## zincblende AlAs [#216], gallium on the aluminum site, zero net charge
HSE06 results
distance from Ga to As (the 4 nearest As): 2.46 Å
stretching force constant between Ga and As (the 4 nearest As): 5.6 eV/Å²

## am-InGaZnO₄, O atom (bonded to 2 Ga and 1 Zn at 1.85 to 1.98 Å), defect-free, melt-quenched sample 1
LAK on r²SCAN geometries results
remark: such values missed their lab check; a learned potential made the glass
quadrupole coupling C_Q of ¹⁷O: 4.94 MHz

## pristine (100) surface of TiN, reaction Mo(C6H6)2 → C12H11Mo* + H* (by C-H scission, on the surface's metal atoms) at a full inhibitor layer of bis(dimethylamino)dimethylsilane (bound by SiMe2(NMe2)2 → SiC4H12N* + C2H6N*; 1.1 per nm²), less one molecule per cell,, supercell area 1.78 nm², p_gas = 10 Pa
transition-state theory on r²SCAN+rVV10 results
remark: not checked against measurements; its electronic state is in doubt; with estimated vibrations
Arrhenius activation energy of the reaction from the adsorbed state (250 °C): 1.47 eV
log10 of the prefactor of the reaction from the adsorbed state in s⁻¹ (250 °C): 12.7
log10 of the rate constant of the reaction from the adsorbed state in s⁻¹ (250 °C): -1.4
log10 of the reverse rate constant in s⁻¹ (250 °C): 2.8

## CoSi2 [Fm-3m], (111) surface, outer planes as cut: Si/Co/Si/Si at depths of 0.0/0.8/1.5/3.1 Å
RPBE//rev-vdW-DF2 results
remark: not checked against measurements
surface energy: 1.30 J/m²

## H atom transfer from adsorbed NH₃ to the Si-terminated TaSi₂(101̄2) surface, leaving NH₂*
rev-vdW-DF2 results
remark: this method missed its lab check
activation barrier from the adsorbed reactant: 1.05 eV
energy of the transition state relative to the gas-phase reactant: 0.16 eV

## an adatom of Li on free-standing monolayer 2H-MoSe2
dielectric-dependent range-separated hybrid r²SCAN results
remark: such values missed their lab check
transition level above valence band (+1/0): 1.71 eV
transition level below conduction band (+1/0): 0.73 eV
transition level relative to the vacuum level (+1/0): -4.28 eV

## Si-doped rutile TiO₂ (1 Si replacing Ti in 8 formula units), (101)-oriented film, in-plane lattice constants fixed to those of IrO₂, space group P1̄
r²SCAN+rVV10 results
remark: not checked against measurements
strain energy relative to the stress-free cell: 4.4 meV per formula unit
mean in-plane stress (positive if tensile): 0.4 GPa
strain imposed on the film's plane through the basal lattice constant (positive if tensile): -1.44 %
strain imposed on the film's plane through lattice constant c (positive if tensile): 8.20 %

## the reaction Ru(tmm)(CO)3* → Ru(tmm)(CO)2* + CO* on Ru(0001), tmm: trimethylenemethane
RPBE//rev-vdW-DF2 results
remark: this method puts whole depositions too far uphill
reaction energy (each species adsorbed separately): -0.97 eV

## a-SiO₂ (4.1 OH/nm²), reaction O-H* + Zr(NMe2)4 → O-Zr(NMe2)3* + HNMe2 (Zr(NMe2)4 = tetrakis(dimethylamido)zirconium) at a full inhibitor layer of bis(dimethylamino)dimethylsilane (bound by SiMe2(NMe2)2 + H* → SiC4H12N* + C2H7N; 2.1 per nm²), supercell area 1.45 nm², p_gas = 10 Pa
transition-state theory on HSE06-D3(BJ)//r²SCAN+rVV10 results
remark: not checked against measurements; one patch of a glass that a learned potential made; the slab has a lower form; with estimated vibrations
log10 of the net rate per site in s⁻¹, ignoring competing reactions (150 °C): -5.0
log10 of the net rate per site in s⁻¹, ignoring competing reactions (250 °C): -5.1
log10 of the net rate per site in s⁻¹, ignoring competing reactions (350 °C): -5.0

## (0001) face of alpha-phase Al₂O₃, fluorinated to 15.3 bridging F per nm², Si atom (in SiH2; bonded to 2 H, and to F and Al of the surface) of reacted SiH2 (turned into FH2Si (with F from the slab, on Al)), at a coverage of 0.73/nm²
PBEsol ΔSCF on r²SCAN+rVV10 geometries results
remark: its lab check passed, but had no case like this; other products may be lower
core-level Si 2p3/2 binding energy (from the vacuum level of the adsorbate-free surface, calibrated to one measured line): 106.53 eV

## product complex of the gas-phase ligand exchange Nb((CH3)3CN)(N(CH3)2)3 + Al(CH3)3 → Nb((CH3)3CN)(N(CH3)2)2(CH3) + Al(N(CH3)2)(CH3)2, S = 0
ωB97X-D3(BJ) results
entropy at 298 K and 1 bar relative to the separated reactants: -230.3 J/(mol K)
N-Al distance (additional bond between the two reactants): 1.93 Å
N-Al Mayer bond order (additional bond between the two reactants): 0.58
total Hirshfeld charge on the first reactant's atoms: 0.29 e

## a free-standing (100) film of 8 cation layers cut from rutile (P42/mnm) TiO2, bare
HSE06 on r²SCAN+rVV10 geometries results
remark: this method missed its lab check; the k-mesh can miss a band edge
ionisation energy (from the bulk band edge, mean of both faces): 8.46 eV